Calculated properties

SiOCH model surface of methylated a-SiO2 (2.8 Si-CH3/nm², 1.4 OH/nm²), reaction [C4H10O3Si]H* + RuO4 → [C4H10O3Si]RuO3(OH)* at a full inhibitor layer of butyltrihydroxysilane (bound by Si(nBu)(OH)3 → SiC4H11O3* + H*; 2.8 per nm²), less one molecule per cell,, surface cell area 1.45 nm² by r²SCAN+rVV10 (remark: an unconfirmed saddle; one patch of a glass that a learned potential made; the slab may have a lower form) -> smaller reactive H-O separation at the transition state 1.09 angstrom, longer reacting H-O distance at the transition state 1.41 angstrom, reacting Ru-O distance at the transition state 2.28 angstrom